Calculated properties

* neutral complex [Fe(H₃SiO₄)(OH)(H₂O)₄] in water, octahedral, quintet, ligand bound by 1 O, protonated at O ×3; ligand, in any protonation state: silicate: ωB97M-V/SMD//B3LYP-D4 with no outer waters IAO net charge q(Fe) 1.41 e, Σq_IAO over the H₃SiO₄ ligand -0.90 e, ⟨q_IAO⟩ of the H₂O ligands 0.05 e, IAO charge on the hydroxide ligand -0.69 e, intrinsic atomic orbital (IAO) charge of the most positive hydrogen 0.430 e, Fe spin population 3.77
* neutral complex [Fe(C₂H₄NO₂)₃] in water, distorted octahedral, sextet, ligand bound by 3 amine N and 3 carboxyl O; ligand, in any protonation state: glycinate: ωB97M-V/SMD//B3LYP-D4 with no outer waters IAO net charge q(Fe) 1.87 e, mean intrinsic atomic orbital charge per glycinate ligand -0.62 e, intrinsic atomic orbital (IAO) charge of the most positive hydrogen 0.346 e, Fe spin population 4.30